When substitutional F on the O site complexed with substitutional Mg on the Hf site in m-HfO2 (charge 0, spin 1/2, on the O site with 3 Hf at a mean 2.08 Å, about C1 symmetry, nucleus: O with 3 Hf at 2.03 to 2.16 Å, 2.88 Å from the atom with the most spin) is calculated with hybrid DFT (HSE06) (remark: this charge is never the stable one), the ¹⁷O principal hyperfine coupling constant (smallest in magnitude) is 0.31 MHz, the intermediate-magnitude principal value of the ¹⁷O hyperfine tensor is 0.65 MHz, the oxygen-17 hyperfine interaction tensor eigenvalue farthest from zero is -15.4 MHz and the core contribution to the ¹⁷O Fermi contact term is 4.33 MHz.

We ran rev-vdW-DF2 on a 4-atom Au cluster on CH3-terminated Si(111), with one CH3 per top-layer Si atom (lowest form found, unreacted with the surface) (remark: the same calculation in r2SCAN+rVV10 missed its lab check; may include a change of the surface itself; rests on an intact structure that is metastable against reacting with the surface) and found that its per-atom energy with the bulk metal as zero is 1.57 eV, its cluster binding energy per atom with respect to atoms in vacuum (> 0 if bound) is 1.80 eV and its energy cost of dividing into two surface-bound clusters with 2 and 2 atoms is 1.17 eV.

When an O atom (bonded to 2 Ga and 1 Zn; 3.13 Å from the defect) at interstitial H (charge -1; as a hydroxyl; nearest metals Zn at 2.4 Å, Ga at 2.6 Å, Zn at 2.6 Å, Ga at 2.7 Å and Zn at 2.8 Å) in amorphous In-Ga-Zn oxide (In:Ga:Zn = 1:1:4) is calculated with DFT (r2SCAN) (remark: such values missed their lab check; a learned potential made the glass; the structure isn't a minimum in HSE06; it may ionize in a larger cell; metals trap two of the electrons, and in HSE06 such forms are almost never as stable as charge +1; includes a lasting rearrangement of the glass), the ¹⁷O quadrupolar coupling constant C_Q is 5.97 MHz and the electric field gradient asymmetry parameter is 0.12.

We ran DFT (r2SCAN) on a Zn atom (bonded to 4 O; 3.43 Å from the defect) at interstitial H (charge -1; as a hydroxyl; nearest metals Zn at 2.3 Å, In at 2.5 Å, Zn at 2.6 Å, In at 2.8 Å and In at 2.8 Å) in amorphous In-Ga-Zn oxide (In:Ga:Zn = 2:1:3) (remark: not checked against measurements; a learned potential made the glass; it may ionize in a larger cell; metals trap two of the electrons, and in HSE06 such forms are almost never as stable as charge +1; without the cell's charged background, about 0.2 eV higher per unit of positive charge; with the core hole its sign may differ) and found that its initial-state contribution to the Zn 1s binding energy shift from the average over Zn atoms in the defect-free film is -0.05 eV and its ΔE_B(Zn 1s, initial state) with respect to the same site in the defect-free cell is 0.15 eV.

When SiH2Cl adsorbed on Si-terminated Mo3Si(110) precovered with 17.0 O per nm² (1.35 nm² cell) is calculated with rev-vdW-DF2 (remark: the surface itself rearranges; the layer rearranges into a lower form than its reference; the layer has a lower arrangement that the search missed; the search may have missed a lower arrangement of the layer; may include a further rebuilding of the surface), the nearest-neighbour distance from adsorbate Si to surface Si is 2.44 angstrom, the smallest bond length between Cl of the adsorbate and Si of the surface is 2.28 angstrom, the d_Si–H of the adsorbed species is 1.49 angstrom and the d_Si–Cl of the adsorbed species is 2.26 angstrom.

We ran r2SCAN+rVV10 on the etch step *InBr2 + HBr(g) → *InBr2-Br + H (on 1 Br), where Br is shared with In (HBr splitting its H-Br bond; once the site has reacted with 2 HBr) on bare bixbyite In2O3(111) (1.78 nm² cell) (remark: the reference surface relaxed to a lower form; the site starts with other ligands than the equation's; charges from the smooth valence density) and found that its summed Bader partial charge of the atoms supplied by the gas (transition state) is -0.12 e.

When the reaction HCHO* → HCO* + H* on Mo(110) precovered with 2.9 (CH3)3CN per nm² (1.75 nm² cell) is calculated with r2SCAN+rVV10//rev-vdW-DF2 (remark: not checked against measurements), the reaction energy relative to isolated adsorbed species, without coadsorbate interactions is -0.41 eV.

When the elementary step *CH3OH → *CH3O + *H on Rh(211) in the presence of 1.7 adsorbed MeCp per nm² (1.78 nm² cell) is calculated with harmonic transition-state theory on r2SCAN+rVV10//rev-vdW-DF2 (remark: the same calculation in rev-vdW-DF2 missed its lab check on clean surfaces' barriers; the layer has a lower arrangement that the search missed; any barrier to entering the layer is left out; the slab's lower magnetic state isn't used), the log10 of the probability of reaction per impinging gas molecule at 300 °C, provided the layer does not block it is 0.0.

We ran DD-r2SCAN on substitutional Y on the La site complexed with the H interstitial in hexagonal La2O3 (in its lowest form at each charge) (remark: not checked against measurements) and found that its relaxation volume of the defect with charge +1, electron chemical potential at the VBM is -1.4 Å^3, its relaxation volume at charge +1, Fermi level at the bottom of the conduction band is -0.9 Å^3, its dE_f/dε_∥ ((001) biaxial strain, tension positive, charge state +1, E_F = E_VBM) is 8 meV/%, its minimum ∂E_form/∂ε over orientations, uniaxial tension along [100] with lateral relaxation, charge state +1, Fermi level at E_v is -33 meV/% and its formation energy change per unit tensile strain under [100] uniaxial stress, highest value over orientations, q = +1, E_F at the valence band maximum is 28 meV/%.

When Li on Al's site in Al2SbAs in P-4m2 (an ordered alloy) is calculated with G0W0@r2SCAN + r2SCAN+rVV10 relaxation energies (remark: spin-orbit coupling matters here, and is left out; not converged with the cell's size; not checked against measurements), the (-/2-) defect level above the top of the valence band is 0.87 eV.

We ran optB88-vdW//rev-vdW-DF2 on SiCl3CH2CHCH2 adsorbed on Ni/Si-terminated NiSi(010) (axes b < a < c) (remark: the same calculation in rev-vdW-DF2 missed its lab check) and found that its ΔE_ads (negative for stable adsorption) is -2.11 eV and its E_form using CH4, SiH4, HCl and H2 gases as references is -1.80 eV.

We ran CCSD(T)//ωB97X-D3(BJ) on gaseous BMe2Ph (name: dimethyl(phenyl)borane) (remark: not checked against measurements) and found that its vertical ionization energy is 9.29 eV and its adiabatic ionisation energy is 8.90 eV.

We ran RPBE//rev-vdW-DF2 on the decomposition of SiH3Cl* to SiH3* + Cl* over silicon-terminated tetragonal WSi2(112) with preadsorbed tungsten (18.5 atoms/nm²) (1.24 nm² cell) (remark: the layer is metastable; no saddle, as the path falls straight to the products; a reactant or product has no intact minimum) and found that its maximum energy along the proposed reaction path, relative to the gas-phase reactant is -2.55 eV.

We ran CCSD(T)//ωB97X-D3(BJ) on the gas-phase dissociation CuCl(NMe3) → Cu(NMe3) + Cl (remark: not checked against measurements) and found that its bond cleavage energy at 0 K is 5.10 eV.

When substitutional Ru on the Ta site in hexagonal tantalum nitride TaN in P-62m, no. 189 (the lowest of the inequivalent sites, rich limits set by the pure elements or spontaneous vacancies, ignoring other compounds) is calculated with RPBE on r2SCAN geometries (remark: not checked against measurements; may not be converged with the cell's size), the solution energy of Ru under Ta-rich conditions, relative to bulk Ru is 3.06 eV and the solution energy of Ru under N-rich conditions, relative to bulk Ru is 1.09 eV.

We ran DFT (r2SCAN) on an O atom (bonded to 2 Ga and 1 Zn; 2.76 Å from the defect) at an O vacancy with one H 2.4 Å away (charge -1; as H on metal; the missing O was bonded to 3 Ga; the metals nearest to the vacant site are Ga at 1.4 Å, Zn at 2.0 Å, Ga at 2.3 Å, Zn at 3.0 Å and Ga at 3.2 Å) in a-InGaZnO (In:Ga:Zn = 1:2:1) (remark: such values missed their lab check; a learned potential made the glass; metals trap two of the electrons, and in HSE06 such forms are almost never as stable as charge +1) and found that its ¹⁷O quadrupolar coupling constant C_Q is 5.18 MHz and its electric field gradient asymmetry parameter is 0.73.

We ran hybrid DFT (HSE06) on substitutional S on the O site complexed with substitutional Sn on the Si site in α-quartz SiO2 (charge +3, spin 1/2, about C1 symmetry) and found that its total spin-up minus spin-down population of the O atoms is 0.36 electrons, its total spin-up minus spin-down population of the S atoms is 0.64 electrons, its total spin-up minus spin-down population of the Si atoms is 0.00 electrons and its total spin-up minus spin-down population of the Sn atoms is 0.00 electrons.

When a surface Ti atom (bonded to 5 N, and to B of the adsorbate; 0.1 Å below the adsorbate-free surface's top heavy atom) beside the adsorbed product of the step BCl3 → BCl2* + Cl* on clean TiN(100) slab (coverage 0.86 per nm²) is calculated with PBEsol ΔSCF on r2SCAN+rVV10 geometries (remark: its lab check passed, but had no case like this; its calibration, in a metal, may not carry over; the product may have lower forms), the Ti 2p3/2 core-level binding energy relative to E_F (calibrated against one experimental peak) is 454.64 eV.

We ran B2GP-PLYP-D3(BJ)//ωB97X-D3(BJ) on the gas-phase dissociation CrO2(OiPr)2 → CrO2(OiPr) + OiPr (remark: not checked against measurements; the double hybrid and the other functionals disagree; spin-contaminated) and found that its bond cleavage energy at 0 K is 5.99 eV.

When Mn substituting for Al at the coincidence interface of NiAl(110) with two sheets of graphene (one solute atom per 1.04 nm², matched at 9:20 surface cells, rotated by 30°, graphene strained by 0.8% and -1.2%) is calculated with rev-vdW-DF2 (remark: the same calculation in r2SCAN missed its lab check; an idealized interface, with no sites tried inside the graphene), the Rice-Wang change in work of separation per solute atom, solute on the NiAl fracture surface (negative if embrittling) is 0.00 eV.

We ran r2SCAN+rVV10 on a wurtzite Al0.67Sc0.33N(0001) capacitor with short-circuited Mo(110) electrodes (8 cation planes thick, ordered alloy with zigzag chains of the rarer cation, bcc Mo strained to fit the film, abrupt single-domain model, with 1/3 N removed and 1/3 O added for each outermost cation at its top interface, at the bottom electrode) (remark: this method missed its lab check; includes any change in the interface's bonding) and found that its n-type SBH difference between polarization states (away from minus toward the electrode) is -0.42 eV and its λ_eff of the electrode/film interface is -0.017 angstrom.

We ran rev-vdW-DF2 on H2O(ads) → OH(ads) + H(ads) on chd-precovered (1.9 nm⁻²) Ru(0001) (1.59 nm² cell, chd: 1,3-cyclohexadiene) (remark: not checked against measurements) and found that its reaction energy relative to isolated adsorbed species, without coadsorbate interactions is -0.61 eV.

When a freestanding (101)-oriented tetragonal HfO2 (P42/nmc) thin film with a thickness of 6 cation layers (indexed on a 3.6 × 3.6 × 5.2 Å cell, with 2 H2O taken up on each face, doped with 2 Al for Hf and 1 O vacancy per 45 Å² cell, dopants in the second cation layer at the face with the lower vacuum level before doping) is calculated with r2SCAN+rVV10 (remark: not checked against measurements; includes the doped film's leaving its phase; sensitive to the arrangement of H), the layer-resolved mean bond-vector change on doping, cation layer 1 from the higher-E_vac face of the pristine film is 0.08 angstrom, the layer-resolved mean bond-vector change on doping, cation layer 2 from the higher-E_vac face of the pristine film is 0.19 angstrom, the layer-resolved mean bond-vector change on doping, cation layer 3 from the higher-E_vac face of the pristine film is 0.36 angstrom, the layer-resolved mean bond-vector change on doping, cation layer 4 from the higher-E_vac face of the pristine film is 0.47 angstrom, the layer-resolved mean bond-vector change on doping, cation layer 5 from the higher-E_vac face of the pristine film is 0.73 angstrom and the layer-resolved mean bond-vector change on doping, cation layer 6 from the higher-E_vac face of the pristine film is 0.89 angstrom.

We ran optB88-vdW//rev-vdW-DF2 on Si2Cl6 on CoSi2(111), Si-terminated, precovered with iPr-amd (1.3 nm⁻²) (1.49 nm² cell, iPr-amd: N,N'-diisopropylacetamidinate) (remark: the same calculation in rev-vdW-DF2 missed its lab check on clean surfaces; the clean surface's cell may differ in width) and found that its adsorption energy relative to that on the clean surface (positive = destabilized) is -0.10 eV.